Computed values

Compound & Space group & Functional & Peak electromechanical coupling k² of the shear thickness mode [%] & Maximum clamped-film piezoelectric constant e$_{31}$,f [C/m2] & Maximum harvesting FOM (e$_{31}$,f)²/(ε_0ε_r) [GPa] \\
\hline
monoclinic BaSi$_{7}$N$_{10}$ & No. 7 & r²SCAN & 0.5 & 0.40 & 1.4 \\
orthorhombic HfGeS$_{4}$ & No. 36 & r2SCAN+rVV10 and r2SCAN & 0.5 & 0.13 & 0.17 \\
hexagonal SrBe$_{3}$O$_{4}$ & No. 190 & r²SCAN & 0.1 & 0.12 & 0.19 \\
triclinic PdSi$_{3}$P$_{2}$ & No. 1 & r²SCAN & 0.7 & 0.34 & 0.55 \\